Within HSE06 on r²SCAN geometries, an O atom (bonded to 3 In and 1 Ga at 2.03 to 2.32 Å) in a-In-Ga-O (cation ratio In:Ga = 1:1) (non-defective cell, melt-quench realization 8) (remark: such values missed their lab check; a learned potential made the glass) is found to have a nuclear quadrupole coupling constant C_Q of ¹⁷O of -3.20 MHz.
An O atom (bonded to 2 Ga and 1 Zn; 3.24 Å from the defect) at an O vacancy (charge +2; the missing O was bonded to 2 Ga and 1 Zn; nearest metals Ga at 1.8 Å, Zn at 2.4 Å, Ga at 2.5 Å, Ga at 3.2 Å and Ga at 3.5 Å) in amorphous Ga-Zn oxide (Ga:Zn = 5:1) was studied in DFT (r2SCAN) (remark: such values missed their lab check; a learned potential made the glass), where its nuclear quadrupole coupling constant C_Q of ¹⁷O equals 4.62 MHz and its η$_Q$ equals 0.27.
Within HSE06 on r²SCAN geometries, an O atom (bonded to 3 Ga at 1.88 to 2.06 Å) in amorphous In-Ga oxide (In:Ga = 1:5) (defect-free, quenched sample 5) (remark: such values missed their lab check; a learned potential made the glass) is found to have a nuclear quadrupole coupling constant C_Q of ¹⁷O of 3.07 MHz.
An O atom (bonded to 1 Ga and 2 Zn; 3.07 Å from the defect) at an O vacancy (charge 0; the missing O was bonded to 2 Ga and 1 Zn; nearest metals Ga at 1.5 Å, Ga at 1.6 Å, Zn at 1.6 Å, Zn at 3.7 Å and Ga at 3.8 Å) in a-Ga-Zn-O (cation ratio Ga:Zn = 2:1) was studied in DFT (r2SCAN) (remark: such values missed their lab check; a learned potential made the glass; the sign means little, as η is near 1), where its nuclear quadrupole coupling constant C_Q of ¹⁷O equals 3.76 MHz and its η$_Q$ equals 0.92.